[r2SCAN+rVV10 with HSE06 band edges] AgCdAlTe₃ (Cm), Vac_Al (remark: further charges may be stable): number of unpaired electrons in the +1 charge state = 0.00, number of unpaired electrons in the -1 charge state = 2, number of unpaired electrons in the -2 charge state = 1, number of unpaired electrons in the -3 charge state = 0.00
[r2SCAN with HSE06 band edges] pyrochlore Sc₂Si₂O₇ (Fd3̄m), N_O, 8a (0.12, 0.12, 0.12): number of unpaired electrons in the +2 charge state = 1, number of unpaired electrons in the +1 charge state = 0.00, number of unpaired electrons in the -1 charge state = 0.00
[r2SCAN with HSE06 band edges] InSbO₄ (P2₁/c), Vac_O, site multiplicity 4, Wyckoff letter e, coordinates 0.17 0.17 0.37 (remark: further charges may be stable): number of unpaired electrons in the +2 charge state = 0.00, number of unpaired electrons in the +1 charge state = 1, number of unpaired electrons in the 0 charge state = 0.00
[r2SCAN+rVV10 with HSE06 band edges] BaAs₂ (Pc), Sn_As, 2a (0.9, 0.35, 0.71): number of unpaired electrons in the 0 charge state = 1, number of unpaired electrons in the -1 charge state = 0.00
[r2SCAN with HSE06 band edges] BaGa₂Ge₂O₈ (P2₁/c), Ga_Ge, site multiplicity 4, Wyckoff letter e, coordinates 0.06 0.08 0.74 (remark: further charges may be stable): number of unpaired electrons in the 0 charge state = 1, number of unpaired electrons in the -1 charge state = 0.00
[r2SCAN+rVV10 with HSE06 band edges] 2H-MoS₂ (P6₃/mmc), Pᵢ: number of unpaired electrons in the +2 charge state = 1, number of unpaired electrons in the +1 charge state = 0.00, number of unpaired electrons in the -1 charge state = 0.00
[r2SCAN+rVV10 with HSE06 band edges] SbAsO₄ (P2₁/m), Si_As (remark: further charges may be stable): number of unpaired electrons in the 0 charge state = 1, number of unpaired electrons in the -1 charge state = 0.00
[r2SCAN with HSE06 band edges] HgBeS2 (I-42d), interstitial S: number of unpaired electrons in the +2 charge state = 0.00, number of unpaired electrons in the +1 charge state = 1, number of unpaired electrons in the 0 charge state = 0.00
[r2SCAN+rVV10 with HSE06 band edges] C₈H₈Cu₂N₈ (P2₁/c), Vac_H, site multiplicity 4, Wyckoff letter e, coordinates 0.07 0.01 0.85 (remark: further charges may be stable): number of unpaired electrons in the 0 charge state = 1, number of unpaired electrons in the -1 charge state = 0.00
[r2SCAN with HSE06 band edges] K₂Sn(NH₂)₆ (R3̄), Vac_H, Wyck. 18f, x/a = 0.04, y/b = 0.76, z/c = 0.3: number of unpaired electrons in the +1 charge state = 0.00, number of unpaired electrons in the 0 charge state = 1, number of unpaired electrons in the -1 charge state = 0.00
[r2SCAN with HSE06 band edges] SrAs₂O₆ (P3̄1m), W_As (remark: further charges may be stable): number of unpaired electrons in the +1 charge state = 0.00, number of unpaired electrons in the 0 charge state = 1
[r2SCAN+rVV10 with HSE06 band edges] α-Mg₃Bi₂ (P3̄m1), Co_Mg, Wyckoff position 2d (1/3, 2/3, 0.37): number of unpaired electrons in the 0 charge state = 3, number of unpaired electrons in the -1 charge state = 2
[r2SCAN with HSE06 band edges] Y₂Mo₄O₁₅ (P2₁/c), Mg_Y: number of unpaired electrons in the +1 charge state = 0.00, number of unpaired electrons in the 0 charge state = 1, number of unpaired electrons in the -1 charge state = 0.00
[r2SCAN+rVV10 with HSE06 band edges] GaGeTe (R-3m), Te vacancy: number of unpaired electrons in the 0 charge state = 0.00, number of unpaired electrons in the -1 charge state = 1, number of unpaired electrons in the -2 charge state = 0.00
[r2SCAN+rVV10 with HSE06 band edges] Rb₄Th₂(P₂Se₆)₃ (P1̄), Vac_Se, 2i site at (0.27, 0.03, 0.98) (remark: further charges may be stable; From another starting structure this defect rearranged the whole cell, so a lower form exists, its energies are upper limits, and its levels may be wrong): number of unpaired electrons in the +1 charge state = 1, number of unpaired electrons in the 0 charge state = 0.00
[r2SCAN with HSE06 band edges] wollastonite (CaSiO₃) (P1̄), C_O, 2i site at (0.27, 0.32, 0.28): number of unpaired electrons in the -2 charge state = 0.00
[r2SCAN with HSE06 band edges] M-fergusonite LuNbO₄, Luᵢ: number of unpaired electrons in the +3 charge state = 0.00, number of unpaired electrons in the +2 charge state = 1, number of unpaired electrons in the +1 charge state = 0.00, number of unpaired electrons in the 0 charge state = 1, number of unpaired electrons in the -1 charge state = 0.00, number of unpaired electrons in the -2 charge state = 1
[r2SCAN with HSE06 band edges] NaPrO₂ (I4₁/amd), Vac_O (remark: further charges may be stable): number of unpaired electrons in the +2 charge state = 0.00, number of unpaired electrons in the +1 charge state = 1, number of unpaired electrons in the 0 charge state = 0.00
[r2SCAN with HSE06 band edges] BaSr2GaO4F (I4/mcm), La on Ba's site (remark: further charges may be stable): number of unpaired electrons in the +1 charge state = 0.00, number of unpaired electrons in the 0 charge state = 1
[r2SCAN with HSE06 band edges] Na3As-type Li₃P, C_P: number of unpaired electrons in the +1 charge state = 2, number of unpaired electrons in the 0 charge state = 1, number of unpaired electrons in the -1 charge state = 0.00
[r2SCAN with HSE06 band edges] Sr₃GeO₅ (P4/ncc), Vac_Sr, Wyck. 8f, x/a = 0.06, y/b = 0.94, z/c = 0.25: number of unpaired electrons in the 0 charge state = 0.00, number of unpaired electrons in the -1 charge state = 1, number of unpaired electrons in the -2 charge state = 0.00
[r2SCAN with HSE06 band edges] SrCa3Hf4O12 (Pm), Li on Ca's site, site 1b at 0.98 0.5 0.91: number of unpaired electrons in the +2 charge state = 1, number of unpaired electrons in the +1 charge state = 0.00, number of unpaired electrons in the 0 charge state = 1, number of unpaired electrons in the -1 charge state = 0.00
[r2SCAN with HSE06 band edges] orthorhombic BaF₂ (Pnma), Liᵢ (remark: further charges may be stable): number of unpaired electrons in the +1 charge state = 0.00, number of unpaired electrons in the 0 charge state = 1
[r2SCAN with HSE06 band edges] BeP₂ (C2/c), S_P, Wyck. 8f, x/a = 0.17, y/b = 0.06, z/c = 0.92: number of unpaired electrons in the +1 charge state = 0.00, number of unpaired electrons in the 0 charge state = 1
[r2SCAN with HSE06 band edges] NaLuS2 (R-3m), interstitial S: number of unpaired electrons in the +2 charge state = 0.00, number of unpaired electrons in the +1 charge state = 1, number of unpaired electrons in the 0 charge state = 0.00, number of unpaired electrons in the -2 charge state = 0.00
[r2SCAN with HSE06 band edges] Zn₃O(SO₄)₂ (P2₁/m), Vac_Zn, site multiplicity 2, Wyckoff letter e, coordinates 0.37 0.25 0.26 (remark: further charges may be stable): number of unpaired electrons in the -1 charge state = 1, number of unpaired electrons in the -2 charge state = 0.00
[r2SCAN with HSE06 band edges] CdBeSe₂ (Pna2₁), Se_Cd: number of unpaired electrons in the +2 charge state = 0.00, number of unpaired electrons in the +1 charge state = 1, number of unpaired electrons in the 0 charge state = 0.00, number of unpaired electrons in the -1 charge state = 1, number of unpaired electrons in the -2 charge state = 0.00
[r2SCAN with HSE06 band edges] Mg₂Pt₃O₈ (C2/m), Mgᵢ (remark: further charges may be stable): number of unpaired electrons in the +2 charge state = 0.00, number of unpaired electrons in the +1 charge state = 1
[r2SCAN with HSE06 band edges] alpha-Si₃N₄ (P31c), As_N, 6c site (0.0, 0.69, 0.04) (remark: further charges may be stable): number of unpaired electrons in the -4 charge state = 0.00
[r2SCAN with HSE06 band edges] Na₂BeB₂O₅ (C2/c), Vac_Na (remark: further charges may be stable): number of unpaired electrons in the 0 charge state = 1, number of unpaired electrons in the -1 charge state = 0.00
[r2SCAN with HSE06 band edges] delta-SrSiO₃, C_O, 2i site at (0.44, 0.69, 0.86): number of unpaired electrons in the -2 charge state = 0.00
[r2SCAN with HSE06 band edges] SrBe₂N₂ (I4/mcm), Li_Be (remark: further charges may be stable): number of unpaired electrons in the 0 charge state = 1, number of unpaired electrons in the -1 charge state = 0.00